First-principles data

Task: estimate the ωB97M-V/SMD//B3LYP-D4 result for the first transition state in the aqueous cleavage of the Ga-O bond of GaF2(H2O)-OGa(OH)2(H2O) (a cluster model of Ga2O3) by H2O2 (keeping its O-O bond) (3 further explicit waters, etchant at 1 mol/L, a path on which the metal first binds the new group; at this point: Ga-O forms and H transfer).
Answer: Ga-O Wiberg bond order (bond to the leaving group) 0.39, central Ga atomic charge (IAO) 1.33 e, leaving-oxygen IAO charge -0.82 e and Wiberg bond order (WBO) of the forming gallium–oxygen bond 0.30

Task: estimate the ωB97M-V/SMD//B3LYP-D4 result for the second transition state in the aqueous cleavage of the Ga-O bond of Ga(OH)2(H2O)-OSn(OH)3 (a cluster model of an oxide of In, Ga, Zn or Sn, such as IGZO or ITO) by HF2⁻ (3 further explicit waters, etchant at 1 mol/L, a path on which the metal first binds the new group; at this point: Ga-F forms and H transfer).
Answer: Ga-O Wiberg bond order (bond to the leaving group) 0.51, central Ga atomic charge (IAO) 1.37 e, leaving-oxygen IAO charge -0.85 e and Wiberg bond order (WBO) of the forming gallium–fluorine bond 0.10